Computed values

When KSrAs in F-43m, no. 216 is calculated with TASK (remark: doubtful), the hole mass (harmonic mean over directions) is 1.695 m_e.